Relaxed structures from a DFT study of the reaction H2O(g) + C2H5* → OH* + C2H6(g) (exchange with a surface group; the molecule's H atom bonds to the surface group's C atom, and the rest of the molecule stays on the surface) at a surface Ga atom on otherwise clean GaN(11-20)

They can include metastable forms and reference structures, such as a clean host or a free molecule. Learned potentials proposed many of the starting structures, and made any amorphous part.

A slab (C2Ga40H24N40O), relaxed in r2SCAN+rVV10 with the first 32 atoms held:
107
Lattice="11.0051 0 0 0 10.3482 0 0 0 25" pbc="T T F"
H 3.844 2.071 6
H 9.347 2.071 6
H 1.658 4.658 6
H 7.161 4.658 6
H 3.844 7.245 6
H 9.347 7.245 6
H 1.658 9.832 6
H 7.161 9.832 6
H 1.394 2.281 6.458
H 6.897 2.281 6.458
H 4.109 4.868 6.458
H 9.611 4.868 6.458
H 1.394 7.455 6.458
H 6.897 7.455 6.458
H 4.109 10.042 6.458
H 9.611 10.042 6.458
Ga 0.917 0 7.284
Ga 6.42 0 7.284
N 0.917 1.949 7.284
N 6.42 1.949 7.284
Ga 4.585 2.587 7.284
Ga 10.088 2.587 7.284
N 4.585 4.536 7.284
N 10.088 4.536 7.284
Ga 0.917 5.174 7.284
Ga 6.42 5.174 7.284
N 0.917 7.123 7.284
N 6.42 7.123 7.284
Ga 4.585 7.761 7.284
Ga 10.088 7.761 7.284
N 4.585 9.71 7.284
N 10.088 9.71 7.284
Ga 3.643 0.027 8.864
Ga 9.149 0.031 8.866
N 3.685 1.973 8.89
N 9.194 1.975 8.891
Ga 1.853 2.616 8.871
Ga 7.363 2.621 8.87
N 1.819 4.561 8.893
N 7.307 4.564 8.906
Ga 3.651 5.201 8.873
Ga 9.142 5.197 8.872
N 3.684 7.145 8.889
N 9.187 7.144 8.888
Ga 1.852 7.786 8.87
Ga 7.357 7.783 8.868
N 1.816 9.733 8.889
N 7.319 9.732 8.886
Ga 6.405 0.027 10.446
Ga 4.6 2.614 10.45
N 6.429 7.153 10.443
N 10.076 9.732 10.45
Ga 0.901 0.035 10.451
N 0.945 1.984 10.46
N 6.433 1.978 10.458
Ga 10.106 2.62 10.473
N 4.573 4.563 10.474
N 10.068 4.571 10.456
Ga 0.899 5.201 10.46
Ga 6.418 5.205 10.515
N 0.929 7.152 10.454
Ga 4.598 7.79 10.452
Ga 10.093 7.778 10.461
N 4.562 9.743 10.453
N 9.184 1.969 12.045
N 7.343 9.716 12.042
Ga 3.635 0.021 12.087
Ga 9.152 0.034 12.056
N 3.678 1.979 12.077
Ga 1.829 2.618 12.121
Ga 7.382 2.625 12.072
N 1.844 4.565 12.078
N 7.302 4.559 12.115
Ga 3.658 5.215 12.06
Ga 9.139 5.17 12.11
N 3.65 7.144 12.062
N 9.165 7.137 12.073
Ga 1.831 7.781 12.098
Ga 7.333 7.757 12.094
N 1.818 9.727 12.063
Ga 6.232 0.093 13.401
Ga 0.743 0.161 13.437
Ga 4.81 2.661 13.434
Ga 0.691 5.318 13.42
Ga 4.777 7.906 13.409
Ga 10.234 7.914 13.459
N 0.917 1.964 13.649
Ga 10.175 2.674 13.602
N 4.618 4.532 13.629
N 10.061 4.525 13.648
N 0.903 7.134 13.644
N 6.413 7.144 13.62
N 4.549 9.722 13.635
N 6.484 1.911 13.662
N 10.047 9.747 13.67
Ga 6.541 5.268 13.834
H 4.12 4.78 14.484
H 9.323 0.699 14.694
H 8.135 1.784 14.724
O 9.091 1.649 14.954
H 7.805 3.813 15.54
C 7.237 4.741 15.6
H 9.005 5.984 15.651
H 6.368 4.524 16.235
C 8.089 5.842 16.232
H 7.558 6.795 16.263
H 8.394 5.588 17.252

A slab (C2Ga40H24N40O), relaxed in r2SCAN+rVV10 with the first 32 atoms held:
107
Lattice="11.0051 0 0 0 10.3482 0 0 0 25" pbc="T T F"
H 3.844 2.071 6
H 9.347 2.071 6
H 1.658 4.658 6
H 7.161 4.658 6
H 3.844 7.245 6
H 9.347 7.245 6
H 1.658 9.832 6
H 7.161 9.832 6
H 1.394 2.281 6.458
H 6.897 2.281 6.458
H 4.109 4.868 6.458
H 9.611 4.868 6.458
H 1.394 7.455 6.458
H 6.897 7.455 6.458
H 4.109 10.042 6.458
H 9.611 10.042 6.458
Ga 0.917 0 7.284
Ga 6.42 0 7.284
N 0.917 1.949 7.284
N 6.42 1.949 7.284
Ga 4.585 2.587 7.284
Ga 10.088 2.587 7.284
N 4.585 4.536 7.284
N 10.088 4.536 7.284
Ga 0.917 5.174 7.284
Ga 6.42 5.174 7.284
N 0.917 7.123 7.284
N 6.42 7.123 7.284
Ga 4.585 7.761 7.284
Ga 10.088 7.761 7.284
N 4.585 9.71 7.284
N 10.088 9.71 7.284
Ga 3.65 0.025 8.87
Ga 9.145 0.026 8.869
N 3.687 1.972 8.889
N 9.188 1.972 8.89
Ga 1.858 2.615 8.866
Ga 7.357 2.621 8.872
N 1.822 4.56 8.89
N 7.308 4.564 8.904
Ga 3.657 5.206 8.872
Ga 9.137 5.199 8.868
N 3.689 7.149 8.892
N 9.186 7.145 8.889
Ga 1.858 7.787 8.864
Ga 7.353 7.784 8.874
N 1.816 9.733 8.89
N 7.319 9.732 8.887
Ga 0.896 0.032 10.448
Ga 4.613 2.609 10.446
Ga 0.892 5.199 10.442
N 0.91 7.15 10.445
Ga 6.417 0.025 10.461
N 0.932 1.983 10.453
N 6.447 1.979 10.462
Ga 10.093 2.614 10.459
N 4.582 4.559 10.464
N 10.062 4.565 10.458
Ga 6.423 5.209 10.516
N 6.444 7.154 10.455
Ga 4.613 7.793 10.467
Ga 10.074 7.791 10.464
N 4.575 9.745 10.451
N 10.066 9.741 10.46
Ga 3.673 5.233 12.041
N 3.654 7.153 12.034
Ga 1.854 7.791 12.031
Ga 3.664 0.01 12.096
Ga 9.147 0.012 12.107
N 3.67 1.972 12.054
N 9.175 1.959 12.077
Ga 1.857 2.614 12.082
Ga 7.358 2.627 12.111
N 1.853 4.562 12.051
N 7.303 4.563 12.118
Ga 9.121 5.187 12.098
N 9.173 7.139 12.094
Ga 7.302 7.758 12.143
N 1.833 9.732 12.054
N 7.342 9.715 12.064
Ga 6.22 0.098 13.426
Ga 0.749 0.16 13.425
Ga 4.775 2.665 13.432
Ga 10.276 2.73 13.434
Ga 0.735 5.307 13.395
Ga 10.276 7.905 13.451
N 6.432 1.918 13.637
N 0.95 1.97 13.647
N 4.591 4.535 13.62
N 10.091 4.543 13.628
N 6.356 7.139 13.632
Ga 4.658 7.858 13.561
N 0.979 7.13 13.663
N 4.541 9.727 13.657
N 10.099 9.715 13.654
Ga 6.512 5.272 13.838
H 4.098 4.826 14.464
H 2.295 7.265 14.537
O 3.272 7.232 14.945
H 7.792 3.716 15.417
C 7.241 4.648 15.561
H 9.022 5.873 15.662
H 3.28 7.816 15.712
H 6.384 4.394 16.198
C 8.108 5.707 16.242
H 7.587 6.664 16.319
H 8.416 5.407 17.249

A slab (C2Ga40H24N40O), relaxed in r2SCAN+rVV10 with the first 32 atoms held:
107
Lattice="11.0051 0 0 0 10.3482 0 0 0 25" pbc="T T F"
H 3.844 2.071 6
H 9.347 2.071 6
H 1.658 4.658 6
H 7.161 4.658 6
H 3.844 7.245 6
H 9.347 7.245 6
H 1.658 9.832 6
H 7.161 9.832 6
H 1.394 2.281 6.458
H 6.897 2.281 6.458
H 4.109 4.868 6.458
H 9.611 4.868 6.458
H 1.394 7.455 6.458
H 6.897 7.455 6.458
H 4.109 10.042 6.458
H 9.611 10.042 6.458
Ga 0.917 0 7.284
Ga 6.42 0 7.284
N 0.917 1.949 7.284
N 6.42 1.949 7.284
Ga 4.585 2.587 7.284
Ga 10.088 2.587 7.284
N 4.585 4.536 7.284
N 10.088 4.536 7.284
Ga 0.917 5.174 7.284
Ga 6.42 5.174 7.284
N 0.917 7.123 7.284
N 6.42 7.123 7.284
Ga 4.585 7.761 7.284
Ga 10.088 7.761 7.284
N 4.585 9.71 7.284
N 10.088 9.71 7.284
Ga 3.643 0.026 8.866
Ga 9.151 0.031 8.867
N 3.683 1.973 8.89
N 9.192 1.975 8.892
Ga 1.851 2.615 8.873
Ga 7.363 2.622 8.867
N 1.819 4.561 8.892
N 7.306 4.565 8.909
Ga 3.65 5.202 8.87
Ga 9.143 5.197 8.871
N 3.685 7.146 8.89
N 9.189 7.143 8.886
Ga 1.853 7.788 8.871
Ga 7.36 7.783 8.867
N 1.816 9.734 8.891
N 7.32 9.732 8.884
Ga 6.408 0.024 10.446
Ga 4.595 2.615 10.448
N 6.433 7.154 10.446
N 10.074 9.736 10.446
Ga 0.902 0.031 10.459
N 0.943 1.981 10.464
N 6.428 1.978 10.454
Ga 10.105 2.613 10.475
N 4.576 4.563 10.47
N 10.066 4.564 10.453
Ga 0.896 5.202 10.456
Ga 6.419 5.208 10.518
N 0.933 7.154 10.457
Ga 4.602 7.793 10.45
Ga 10.096 7.785 10.457
N 4.565 9.745 10.453
Ga 3.652 5.219 12.047
N 7.345 9.718 12.04
Ga 3.643 0.021 12.091
Ga 9.16 0.023 12.08
N 3.676 1.977 12.08
N 9.175 1.963 12.053
Ga 1.82 2.613 12.128
Ga 7.377 2.625 12.052
N 1.846 4.559 12.065
N 7.301 4.559 12.132
Ga 9.143 5.177 12.102
N 3.661 7.148 12.062
N 9.168 7.131 12.059
Ga 1.842 7.792 12.1
Ga 7.344 7.76 12.094
N 1.828 9.738 12.072
Ga 6.257 0.091 13.413
Ga 4.804 2.665 13.429
Ga 0.71 5.322 13.408
Ga 4.789 7.911 13.409
Ga 10.261 7.899 13.435
Ga 0.725 0.16 13.453
Ga 10.156 2.683 13.585
N 4.6 4.533 13.617
N 10.078 4.544 13.631
N 0.934 7.13 13.649
N 6.428 7.149 13.627
N 4.568 9.728 13.639
N 10.069 9.708 13.631
N 6.486 1.923 13.662
N 0.895 1.969 13.661
Ga 6.514 5.274 13.831
H 4.1 4.784 14.47
H 7.873 2.137 14.604
O 8.807 2.248 15.022
H 8.74 3.05 15.561
C 6.902 4.796 15.713
H 6.858 3.717 15.888
H 9.065 5.103 15.854
H 6.011 5.195 16.219
H 8.109 6.524 16.199
C 8.142 5.439 16.335
H 8.215 5.248 17.41

A slab (Ga40H18N40O), relaxed in r2SCAN+rVV10 with the first 32 atoms held:
99
Lattice="11.0051 0 0 0 10.3482 0 0 0 25" pbc="T T F"
H 3.844 2.071 6
H 9.347 2.071 6
H 1.658 4.658 6
H 7.161 4.658 6
H 3.844 7.245 6
H 9.347 7.245 6
H 1.658 9.832 6
H 7.161 9.832 6
H 1.394 2.281 6.458
H 6.897 2.281 6.458
H 4.109 4.868 6.458
H 9.611 4.868 6.458
H 1.394 7.455 6.458
H 6.897 7.455 6.458
H 4.109 10.042 6.458
H 9.611 10.042 6.458
Ga 0.917 0 7.284
Ga 6.42 0 7.284
N 0.917 1.949 7.284
N 6.42 1.949 7.284
Ga 4.585 2.587 7.284
Ga 10.088 2.587 7.284
N 4.585 4.536 7.284
N 10.088 4.536 7.284
Ga 0.917 5.174 7.284
Ga 6.42 5.174 7.284
N 0.917 7.123 7.284
N 6.42 7.123 7.284
Ga 4.585 7.761 7.284
Ga 10.088 7.761 7.284
N 4.585 9.71 7.284
N 10.088 9.71 7.284
Ga 3.642 0.028 8.866
Ga 9.154 0.034 8.876
N 3.681 1.974 8.884
N 9.194 1.977 8.893
Ga 1.844 2.612 8.872
Ga 7.368 2.607 8.871
N 1.816 4.561 8.893
N 7.316 4.557 8.889
Ga 3.641 5.202 8.862
Ga 9.152 5.197 8.871
N 3.688 7.145 8.894
N 9.19 7.144 8.891
Ga 1.851 7.79 8.873
Ga 7.365 7.791 8.869
N 1.815 9.734 8.892
N 7.319 9.734 8.893
N 0.923 1.976 10.442
Ga 4.601 2.606 10.44
Ga 6.417 5.21 10.447
Ga 0.895 0.029 10.464
Ga 6.414 0.031 10.464
N 6.434 1.98 10.457
Ga 10.086 2.605 10.507
N 4.577 4.564 10.467
N 10.062 4.563 10.452
Ga 0.885 5.203 10.454
N 0.933 7.153 10.457
N 6.441 7.158 10.465
Ga 4.606 7.802 10.45
Ga 10.094 7.79 10.467
N 4.57 9.746 10.455
N 10.066 9.736 10.461
N 3.627 1.978 12.032
Ga 3.604 5.223 12.009
Ga 3.632 0.022 12.084
Ga 9.171 0.05 12.118
N 9.185 1.976 12.086
Ga 1.776 2.608 12.102
Ga 7.385 2.584 12.104
N 7.319 4.538 12.062
N 1.828 4.557 12.063
Ga 9.176 5.161 12.116
N 3.672 7.146 12.069
N 9.173 7.124 12.076
Ga 1.836 7.788 12.106
Ga 7.374 7.79 12.104
N 1.825 9.729 12.072
N 7.343 9.728 12.081
Ga 4.718 2.624 13.403
Ga 0.684 5.29 13.436
Ga 6.329 5.338 13.428
Ga 4.762 7.938 13.427
Ga 6.261 0.15 13.451
Ga 0.741 0.187 13.469
Ga 10.287 7.888 13.452
N 0.92 1.989 13.641
N 6.394 1.97 13.632
N 4.591 4.524 13.625
N 0.95 7.1 13.648
N 4.575 9.741 13.637
N 10.096 9.695 13.644
N 10.048 4.533 13.659
N 6.416 7.135 13.662
Ga 10.114 2.647 13.806
H 4.113 4.832 14.471
H 9.369 0.981 15.203
O 9.223 1.934 15.208

A slab (Ga40H18N40O), relaxed in r2SCAN+rVV10 with the first 32 atoms held:
99
Lattice="11.0051 0 0 0 10.3482 0 0 0 25" pbc="T T F"
H 3.844 2.071 6
H 9.347 2.071 6
H 1.658 4.658 6
H 7.161 4.658 6
H 3.844 7.245 6
H 9.347 7.245 6
H 1.658 9.832 6
H 7.161 9.832 6
H 1.394 2.281 6.458
H 6.897 2.281 6.458
H 4.109 4.868 6.458
H 9.611 4.868 6.458
H 1.394 7.455 6.458
H 6.897 7.455 6.458
H 4.109 10.042 6.458
H 9.611 10.042 6.458
Ga 0.917 0 7.284
Ga 6.42 0 7.284
N 0.917 1.949 7.284
N 6.42 1.949 7.284
Ga 4.585 2.587 7.284
Ga 10.088 2.587 7.284
N 4.585 4.536 7.284
N 10.088 4.536 7.284
Ga 0.917 5.174 7.284
Ga 6.42 5.174 7.284
N 0.917 7.123 7.284
N 6.42 7.123 7.284
Ga 4.585 7.761 7.284
Ga 10.088 7.761 7.284
N 4.585 9.71 7.284
N 10.088 9.71 7.284
Ga 3.647 0.035 8.868
Ga 9.148 0.028 8.87
N 3.69 1.98 8.895
N 9.186 1.973 8.888
Ga 1.857 2.61 8.873
Ga 7.354 2.61 8.873
N 1.816 4.558 8.894
N 7.319 4.559 8.887
Ga 3.646 5.197 8.868
Ga 9.149 5.201 8.866
N 3.688 7.142 8.892
N 9.19 7.146 8.891
Ga 1.857 7.789 8.871
Ga 7.359 7.792 8.869
N 1.816 9.734 8.891
N 7.317 9.734 8.892
Ga 6.409 5.21 10.443
Ga 0.902 0.028 10.459
Ga 6.404 0.032 10.463
N 0.923 1.979 10.456
N 6.434 1.978 10.452
Ga 4.595 2.6 10.496
Ga 10.088 2.61 10.463
N 4.576 4.562 10.462
N 10.068 4.564 10.453
Ga 0.899 5.201 10.458
N 0.936 7.152 10.459
N 6.438 7.158 10.46
Ga 4.599 7.8 10.454
Ga 10.102 7.792 10.459
N 4.565 9.743 10.451
N 10.068 9.741 10.457
N 7.33 4.546 12.049
Ga 3.638 5.197 12.037
Ga 3.65 0.043 12.094
Ga 9.149 0.027 12.101
N 3.671 1.982 12.074
N 9.148 1.971 12.07
Ga 1.856 2.594 12.095
Ga 7.304 2.594 12.12
N 1.832 4.549 12.077
Ga 9.153 5.191 12.086
N 3.672 7.134 12.067
N 9.172 7.138 12.068
Ga 1.853 7.785 12.102
Ga 7.362 7.801 12.099
N 1.833 9.727 12.069
N 7.332 9.737 12.074
Ga 0.735 0.138 13.445
Ga 10.249 2.726 13.441
Ga 0.719 5.316 13.441
Ga 6.315 5.337 13.414
Ga 4.781 7.921 13.423
Ga 10.268 7.904 13.446
Ga 6.245 0.175 13.464
N 0.915 1.952 13.646
N 6.38 1.985 13.645
N 4.622 4.543 13.602
N 10.059 4.539 13.641
N 0.932 7.123 13.647
N 4.584 9.714 13.617
N 10.072 9.713 13.645
Ga 4.579 2.558 13.749
N 6.446 7.137 13.658
H 4.147 4.843 14.454
H 2.621 2.182 14.947
O 3.533 2.379 15.205

A slab (Ga40H18N40O), relaxed in r2SCAN+rVV10 with the first 32 atoms held:
99
Lattice="11.0051 0 0 0 10.3482 0 0 0 25" pbc="T T F"
H 3.844 2.071 6
H 9.347 2.071 6
H 1.658 4.658 6
H 7.161 4.658 6
H 3.844 7.245 6
H 9.347 7.245 6
H 1.658 9.832 6
H 7.161 9.832 6
H 1.394 2.281 6.458
H 6.897 2.281 6.458
H 4.109 4.868 6.458
H 9.611 4.868 6.458
H 1.394 7.455 6.458
H 6.897 7.455 6.458
H 4.109 10.042 6.458
H 9.611 10.042 6.458
Ga 0.917 0 7.284
Ga 6.42 0 7.284
N 0.917 1.949 7.284
N 6.42 1.949 7.284
Ga 4.585 2.587 7.284
Ga 10.088 2.587 7.284
N 4.585 4.536 7.284
N 10.088 4.536 7.284
Ga 0.917 5.174 7.284
Ga 6.42 5.174 7.284
N 0.917 7.123 7.284
N 6.42 7.123 7.284
Ga 4.585 7.761 7.284
Ga 10.088 7.761 7.284
N 4.585 9.71 7.284
N 10.088 9.71 7.284
Ga 3.647 0.022 8.871
Ga 9.149 0.025 8.87
N 3.685 1.972 8.89
N 9.189 1.972 8.89
Ga 1.855 2.614 8.87
Ga 7.359 2.612 8.869
N 1.816 4.56 8.896
N 7.317 4.557 8.891
Ga 3.647 5.209 8.868
Ga 9.148 5.204 8.867
N 3.692 7.15 8.893
N 9.186 7.147 8.888
Ga 1.859 7.785 8.873
Ga 7.355 7.789 8.871
N 1.815 9.733 8.891
N 7.319 9.735 8.889
Ga 6.407 5.213 10.449
Ga 0.905 0.024 10.461
Ga 6.405 0.024 10.458
N 0.933 1.98 10.457
N 6.437 1.978 10.457
Ga 4.6 2.605 10.455
Ga 10.099 2.613 10.459
N 4.572 4.558 10.468
N 10.063 4.565 10.458
Ga 0.895 5.206 10.458
N 0.923 7.153 10.457
N 6.436 7.154 10.452
Ga 4.597 7.796 10.489
Ga 10.09 7.79 10.462
N 4.569 9.747 10.453
N 10.07 9.742 10.457
Ga 3.627 5.249 12.033
Ga 9.152 0.019 12.099
N 3.664 1.961 12.069
N 9.171 1.967 12.07
Ga 1.845 2.604 12.097
Ga 7.351 2.59 12.1
N 7.318 4.539 12.067
N 1.834 4.554 12.08
Ga 9.144 5.199 12.094
N 9.152 7.143 12.068
N 3.675 7.158 12.054
Ga 1.862 7.778 12.095
Ga 7.315 7.793 12.114
N 1.832 9.728 12.068
N 7.338 9.733 12.062
Ga 3.667 10.329 12.117
Ga 0.742 0.143 13.446
Ga 6.219 0.094 13.444
Ga 10.267 2.73 13.444
Ga 0.719 5.328 13.44
Ga 6.314 5.377 13.434
Ga 10.252 7.911 13.438
Ga 4.758 2.631 13.453
N 4.607 4.514 13.626
N 10.062 4.541 13.641
N 6.397 7.164 13.64
N 10.074 9.722 13.648
N 6.437 1.928 13.652
N 0.933 1.958 13.652
N 0.919 7.137 13.651
Ga 4.597 7.815 13.748
N 4.557 9.706 13.668
H 4.143 4.986 14.419
O 3.701 6.828 15.018
H 2.765 7.07 15.011
